B3AlSb3As in Pmm2 was studied in HSE06 (remark: doubtful: it includes the strain energy of another functional's geometry), where its enthalpy of formation equals 0.2 eV/atom.